Computed values

## single F-for-O substitution in an amorphous oxide with cation composition In:Ga:Zn = 1:1:4, O site with d(O–Ga) = 1.86 Å, d(O–Zn) = 2.06 Å, d(O–In) = 2.09 Å in the defect-free cell
HISS results
remark: a learned potential made the glass; not checked against measurements; one site in one model; may include the glass's own relaxation; includes a lasting rearrangement of the glass
transition level (1+/1-) below E$_{c}$: -0.66 eV

## diamond cubic elemental silicon (Fd$\bar{3}$m), substitutional indium dopant paired with a substitutional antimony dopant, charge state 0
r2SCAN results
remark: such values missed their lab check; one k-point can split like atoms by about 0.3 eV; the frozen core may make Si's shifts 10 to 20% too large
initial-state Si 2p core-level shift (CLS) in binding energy vs. pristine bulk, mean over 3 atoms 3.1 Å from the defect centre: -0.45 eV
initial-state Si 2p core-level shift (CLS) in binding energy vs. pristine bulk, mean over 3 atoms 3.2 Å from the defect centre: 0.30 eV
initial-state Si 2p core-level shift (CLS) in binding energy vs. pristine bulk, mean over 2 atoms 4.1 Å from the defect centre: 0.08 eV
initial-state Si 2p core-level shift (CLS) in binding energy vs. pristine bulk, mean over 3 atoms 4.8 Å from the defect centre: -0.09 eV
initial-state Si 2p core-level shift (CLS) in binding energy vs. pristine bulk, mean over 3 atoms 5.0 Å from the defect centre: 0.07 eV
initial-state Si 2p core-level shift (CLS) in binding energy vs. pristine bulk, mean over 2 atoms 5.7 Å from the defect centre: 0.10 eV

## bare Ru(0001) versus amorphous Al2O3 with 7.2 OH per nm², initial uptake of tetrakis(dimethylamido)titanium with no inhibitor, precursor at 10 Pa
transition-state theory on optB88-vdW//r²SCAN+rVV10 (no better than guessing on published processes) results
remark: r2SCAN+rVV10 missed its lab check on sticking probabilities; first steps on ideal surfaces, not a film's selectivity; one patch of a glass that a learned potential made; the slab has a lower form; this approach missed its lab check on selectivity; uptake on Ru(0001) may be too high
decadic logarithm of the uptake rate ratio r(Ru(0001))/r(Al$_{2}$O$_{3}$) at 150 °C: 0.0
decadic logarithm of the uptake rate ratio r(Ru(0001))/r(Al$_{2}$O$_{3}$) at 250 °C: 0.0
decadic logarithm of the uptake rate ratio r(Ru(0001))/r(Al$_{2}$O$_{3}$) at 350 °C: 0.7

## amorphous TiO$_{2}$ surface bearing 4.1 OH groups per nm², reaction O-H* + Ti(NMe2)4 → O-Ti(NMe2)3* + HNMe2 (Ti(NMe2)4 = tetrakis(dimethylamido)titanium) at a full inhibitor layer of acetic acid (bound by AcOH + OH* → C2H3O2* + H2O; 4.1 per nm²), less one molecule per cell,, supercell area 1.46 nm², p$_{gas}$ = 10 Pa
transition-state theory on optB88-vdW//r²SCAN+rVV10 results
remark: not checked against measurements; from a constrained structure, not a true saddle; one patch of a glass that a learned potential made; with estimated vibrations
lg(r$_{net}$ / s⁻¹) per site, competing pathways excluded, T = 150 °C: 2.7
lg(r$_{net}$ / s⁻¹) per site, competing pathways excluded, T = 250 °C: 0.7
lg(r$_{net}$ / s⁻¹) per site, competing pathways excluded, T = 350 °C: -0.5

## the reaction C2H2* → CHC* + H* on Co(0001)
RPBE//rev-vdW-DF2 results
activation barrier relative to the adsorbed reactant: 1.07 eV
E$_{TS}$ relative to the gas-phase reactant: -1.01 eV

## reaction AlCpCl2* → AlCpCl* + Cl* on Al/Co-terminated CoAl(110)
r²SCAN+rVV10//rev-vdW-DF2 results
remark: the same calculation in rev-vdW-DF2 missed its lab check; the slab's lower magnetic state isn't used
activation barrier relative to the adsorbed reactant: 0.06 eV
E$_{TS}$ relative to the gas-phase reactant: -3.58 eV

## single O atom adsorbed on the fcc Cu(111) surface in each periodic cell, surface cell area 89 Å²
r²SCAN + Boltzmann transport results
remark: this method missed its lab check
complement of the specularity parameter, 1 - p (0 for specular scattering): 0.445
resistivity increase due to surface scattering times film thickness, per surface, for thick films: 5.19 μΩ cm nm
σ$_{diff}$ per defect: 21.8 Å²
Δ(ρd) at 1 defect/nm², relative to the clean surface: 2.54 μΩ cm nm

## gas-phase reaction [Mg(NCO)2]2 → 2 Mg(NCO)2
a collision-limit estimate on PBE0-D3(BJ) results
remark: not checked against measurements
upper-bound log10 k(p→∞) at 200 °C, with k in s⁻¹: -5.2
upper-bound log10 k(p→∞) at 300 °C, with k in s⁻¹: -1.3
upper-bound log10 k(p→∞) at 400 °C, with k in s⁻¹: 1.5

## the reaction Al(CH3)3Cl* + MoOCl3* → Al(CH3)2Cl* + MoO(CH3)Cl3* on Mo(321)
harmonic transition-state theory on rev-vdW-DF2 results
remark: this method missed its lab check on barriers; only an estimate, as no saddle converged; further bonds break past the saddle
log10 of the forward reaction rate per site in s⁻¹ at unit coverages and 200 °C: 4.2
log10 of the forward reaction rate per site in s⁻¹ at unit coverages and 300 °C: 5.8
log10 of the forward reaction rate per site in s⁻¹ at unit coverages and 400 °C: 6.9
log10 of the reverse reaction rate per site in s⁻¹ at unit coverages and 300 °C: 3.8

## fluorinated alpha-Al$_{2}$O$_{3}$(0001), 15.3 F/nm², reaction Al(NMe2)2* + F* + HNMe2(g) → Al(NMe2)3* + HF(g) at a top Al atom (originally bonded to 3 O and 3 F), cell area 1.37 nm²
RPBE//r²SCAN+rVV10 results
remark: not checked against measurements; a state may be metastable; the last uptake includes an O atom's return to its site
reaction energy of the ligand uptake step: 2.21 eV

## β-Ga2O3 (C2/m) with Ti on 8.33% of the Ga sites (3.2×10²¹ cm⁻³), periodic array of neutral dopants, site beside 6 O, at the undoped r2SCAN lattice, no spin-orbit coupling
LAK on r²SCAN geometries results
remark: not checked against measurements
mean energy of the lowest majority-spin Ti d level in the conduction band (above the valence band edge): 3.49 eV
bottom of the lowest majority-spin Ti d level in the conduction band (above the valence band edge): 3.39 eV
top of the lowest majority-spin Ti d level in the conduction band (above the valence band edge): 3.56 eV
occupation of the lowest majority-spin Ti d state in the CB: 100 %
share on Ti of the lowest majority-spin Ti d level in the conduction band: 89 %

## ZnInGaO$_{4}$ (IGZO) (R3m), oxygen monovacancy (V_O), ordered cell, site: O (nearest neighbors 1 Zn, 3 In), charge state: +2, defect conc.: 1e20 cm^-3, carrier scattering excluded, directional avg.
HSE06 (partly with r²SCAN force constants) + T-matrix and Boltzmann transport results
remark: the same calculation in r2SCAN missed its lab check on dopants that give free carriers; the defect's scattering is probably a little low; the real, disordered material conducts heat much less well; a lower structure may have been missed; this charge state may not be the stable one
LTC at 300 K with a 20 nm boundary MFP: 5.13 W/(m K)
LTC at 300 K with a 100 nm boundary MFP: 8.64 W/(m K)
LTC at 300 K with a 1000 nm boundary MFP: 14.3 W/(m K)

## Sn substituting for Ga, with H added, near the a-Al$_{2}$O$_{3}$/a-InGa$_{3}$Zn$_{2}$O$_{8}$ interface, 0.7 Å into the a-InGa$_{3}$Zn$_{2}$O$_{8}$ from interface 1
HSE06 results
remark: one site in one model; one charge is only metastable; the glass itself may hold the carrier; an unsure charge correction; this method missed its lab check
thermodynamic transition level ε(+2/+1) relative to the valence band maximum of amorphous InGa$_{3}$Zn$_{2}$O$_{8}$: 3.53 eV

## non-crystalline In–Ga–Zn oxide with [In]:[Ga]:[Zn] = 1:3:2, Ga atom (bonded to 4 O; 2.45 Å from the defect) at interstitial H (charge -1; as H on metal; nearest metals Ga at 1.6 Å, Ga at 2.5 Å, Zn at 2.8 Å, Zn at 2.9 Å and Zn at 3.4 Å)
r2SCAN results
remark: such values missed their lab check; a learned potential made the glass; usually not the lowest form at this charge; includes a lasting rearrangement of the glass
⁷¹Ga quadrupole coupling constant (C_Q): 13.6 MHz
η$_{Q}$: 0.82

## bare W(110), reaction [C4H9O3P]H* + MoO2Cl2 → [C4H9O3P]MoOCl2(OH)* at a full inhibitor layer of butylphosphonic acid (bound by BuPO3H2 → PC4H10O3* + ½ H2; 5.4 per nm²), less one molecule per cell,, 1.48 nm² cell
rev-vdW-DF2//r²SCAN+rVV10 results
remark: not checked against measurements; other bonds change too; the reference layer relaxed to a lower form
reaction energy from the separated reactants to the adsorbed products: -2.05 eV

## hexagonal gallium mononitride, iron atom occupying a gallium lattice site, charge -1, spin 2, about Cs symmetry, nucleus: Ga with 4 N at 1.91 to 1.96 Å, 3.17 Å from the atom with the most spin, mean of 2 alike
DD-PBE0 on HSE06 geometries results
remark: the isotropic part lacks core polarization
A$_{iso}$(⁶⁹Ga): 11.5 MHz
⁶⁹Ga anisotropic hyperfine parameter b (A∥ = a + 2b): 0.69 MHz